When HgMnO3 (space group R-3c) is calculated with GGA-PBE, the E_f is -0.96 eV/atom.
When tetragonal SrBeN3 (space group P4/mbm) is calculated with GGA-PBE, the E_f is -0.63 eV/atom.
When CrVO4-type gallium phosphate (space group Cmcm) is calculated with r²SCAN0, the E_f is -2.36 eV/atom. Experiment gives GaPO4 (trigonal, P3121) a formation enthalpy of -1413 kJ/mol.
When trigonal Bi2UO6 (bismuth uranate) (space group P-3m1) is calculated with r²SCAN+rVV10, the E_f is -2.27 eV/atom.
When triclinic Cr3O4 (chromium(II,III) oxide) (space group P-1) is calculated with r²SCAN+U, the E_f is -2.15 eV/atom. Experiment gives Cr3O4 (phase not stated) a formation enthalpy of -1417.5 kJ/mol (298 K).
When tetragonal lead titanate is calculated with r²SCAN, the E_f is -2.54 eV/atom. In the lab, it shows a formation enthalpy of -1198.7 kJ/mol (macedonite, 298.15 K).
When monoclinic YScPt2 (space group P21/m) is calculated with r²SCAN, the E_f is -1.33 eV/atom.
We ran GGA-PBE on monoclinic K2Ni(CO3)2 (space group C2/m) and found that its E_f is -1.53 eV/atom.
When triclinic CsCoI4 (space group P-1) is calculated with r²SCAN+U+rVV10, the E_f is -0.71 eV/atom.
We ran r²SCAN+rVV10 on trigonal Nb3SeBr7 (space group P3m1) and found that its E_f is -1.16 eV/atom.
When ZrBe2P2 (space group P63/mmc) is calculated with r²SCAN, the E_f is -0.72 eV/atom.
We ran r²SCAN on orthorhombic HoAl (space group Pbcm) and found that its E_f is -0.48 eV/atom.